Calculated properties

Within r2SCAN+rVV10, Pca2₁ ZrO2 with 18.8% Bi on cation sites, compensated by vacancies on 4.69% of O sites (zero external stress, random alloy modelled by one Zr26Bi6O61 SQS) (remark: a more distorted form of the stress-free polar phase is lower) is found to have a density of 6.721 g/cm³ and an effective polar phonon frequency of 272 cm-1.

solid Ru(C6H8)(C6H6) (C6H8 has SMILES C1=CCCC=C1) (molecular crystal structure, sp. gr. P212121, primitive cell containing 4 f.u.) was studied in r2SCAN-D4//rev-vdW-DF2 (remark: the same calculation in rev-vdW-DF2 missed its lab check on differences between like compounds), where its static sublimation energy (no vibrations) equals 92.0 kJ/mol, its sublimation enthalpy at 298 K equals 86.0 kJ/mol and its D4 dispersion part of the static sublimation energy equals 58.3 kJ/mol.